AlCr8Zr3 (space group P3m1) by r2SCAN+rVV10 => density of states within about 0.4 eV of the Fermi level 0.934 states/eV per atom
RuCoCu2 (space group P4/mmm), Mn substituting for Co, 1 in 9 by r2SCAN => density of states within about 0.4 eV of the Fermi level 0.731 states/eV per atom, spin polarisation near the Fermi level -9.09 %, net spin moment of the cell 29.72 μB, largest spin moment on one atom 3.757 μB
Zn2Pd2Ba (space group Fmmm) by HISS => density of states within about 0.4 eV of the Fermi level 0.288 states/eV per atom
TiTa6C7 (space group R-3m), carbon-site nitrogen (NC) (site 1 of 4), 3.57% N by r2SCAN => density of states within about 0.4 eV of the Fermi level 0.294 states/eV per atom
Sn2Zn2Ba3 (space group C2/m) by mBEEF => density of states within about 0.4 eV of the Fermi level 0.569 states/eV per atom
Ag4Au7Pd (space group P-1) by HSE06 => density of states within about 0.4 eV of the Fermi level 0.224 states/eV per atom
Al4Ga3Sr (space group P4/mmm), aluminum-site silicon (SiAl), 1 in 16 by PBEsol => density of states within about 0.4 eV of the Fermi level 0.286 states/eV per atom
Ge3SiC (space group Cm), B substituting for C (next to 3 Ge and 1 Si), 1 in 6 by r2SCAN => density of states within about 0.4 eV of the Fermi level 0.087 states/eV per atom
Sn2AuLa5 (space group Pbam), tin-site germanium (GeSn), 1 in 8 by PBEsol => density of states within about 0.4 eV of the Fermi level 1.026 states/eV per atom
Pt3NbCa2Ge4 (space group P-4m2), neutral hydrogen at an interstitial site (H_i), 30-atom cell by HLE17 => density of states within about 0.4 eV of the Fermi level 0.488 states/eV per atom
ZrScSi (space group P-62m) by LDA => density of states within about 0.4 eV of the Fermi level 1.104 states/eV per atom
Ca5Sr2Ba5 (space group C2/m), neutral calcium vacancy defect (VCa) (site 3 of 3), 36-atom cell by HSE06 => density of states within about 0.4 eV of the Fermi level 1.222 states/eV per atom
tetragonal Nb4N3, niobium-site magnesium (MgNb) (5-fold site), 12.5% Mg by r2SCAN => density of states within about 0.4 eV of the Fermi level 0.342 states/eV per atom
Pt4Sn (space group C2/c), neutral Pt vacancy (11-fold site), 30-atom cell by HSE06 => density of states within about 0.4 eV of the Fermi level 0.441 states/eV per atom
Hf3ZrCo2 (space group Pmc21), Ni substituting for Co (next to 5 Hf and 2 Zr), 1 in 8 by optB88-vdW => density of states within about 0.4 eV of the Fermi level 0.770 states/eV per atom
Ni2AuGa (space group P4/mmm) by BEEF-vdW (remark: doubtful: the average over energy may be far from the value at the Fermi level itself, and can even change the other way) => density of states within about 0.4 eV of the Fermi level 0.656 states/eV per atom